Computed values

| Crystal | Symmetry | System | Method | Remark | Result |
|---|---|---|---|---|---|
| single-layer α-In2Se3-structured In2SSe2 with atomic planes S/In/Se/In/Se from the bottom up | - | the polar form is the one with its fourfold metal below, in a form with sixfold metals and the middle anion centred (AbCaB), on the polar form's lattice | r2SCAN | not checked against measurements | total energy minus that of the polar structure 84.56 meV per 5-atom cell |
| wurtzite AlN | P63mc | Sc on Al's site next to Zr on Al's site, charge 0, spin 1/2, about C1 symmetry, nucleus: Zr with 4 N at 2.04 to 2.12 Å, part of the defect and with the most spin | HSE06 | hardly checked against measurements for such a metal; the orbital term is left out, and may be large; the isotropic part lacks core polarization | axial hyperfine parameter b of ⁹¹Zr (defined by A∥ = a + 2b) -26.4 MHz |
| the reaction Ni(tmeda)Cl2* + Al* → Ni(tmeda)Cl* + AlCl* on Ni(111) | - | tmeda: tetramethylethylenediamine | harmonic transition-state theory on r2SCAN+rVV10//rev-vdW-DF2 | the same calculation in rev-vdW-DF2 missed its lab check on barriers; no saddle was found on the path; further bonds break past the saddle | log10 k_fwd (s⁻¹ per site, unit coverages) at 200 °C 12.3; log10 k_fwd (s⁻¹ per site, unit coverages) at 300 °C 12.5; log10 k_fwd (s⁻¹ per site, unit coverages) at 400 °C 12.7; lg(k_rev/s⁻¹) at 300 °C, site-normalised, unit coverages -1.2 |
| the reaction MoH2(EtCp)2* → MoH(EtCp)2* + H* on Mo(110) precovered with 9.1 CO per nm² | - | 1.75 nm² cell | RPBE//rev-vdW-DF2 | - | E_TS − E(gas-phase reactant) 1.65 eV; change in apparent activation energy relative to the clean surface, both measured from the gas phase 3.61 eV |